Compound & Symmetry & Theory & Result & lab value \\
\hline
C & C2/m & rev-vdW-DF2 & a-axis lattice constant 4.271 Å; b lattice parameter 2.466 Å; cell parameter along the c axis 6.931 Å & - \\
intermetallic Fe2Ni3 & Immm & PBE & a-axis lattice constant 2.519 Å; b lattice parameter 3.531 Å; cell parameter along the c axis 12.70 Å; density 8.462 g/cm3; mean distance to the closest neighbouring atom 2.498 Å; minimum atomic pair distance r_min 2.493 Å & - \\
intermetallic NiAl & P213 & PBE & a-axis lattice constant 4.626 Å; density 5.750 g/cm3; mean distance to the closest neighbouring atom 2.415 Å; minimum atomic pair distance r_min 2.415 Å & NiAl (Pm-3m): density = 5.88 g/cm³ \\
Zr2GeSiO8 & I-4 & PBE & a-axis lattice constant 4.845 Å; cell parameter along the c axis 10.64 Å; density 5.465 g/cm3; mean distance to the closest neighbouring atom 1.807 Å; average distance from Zr to its 8 nearest neighbors 2.220 Å & - \\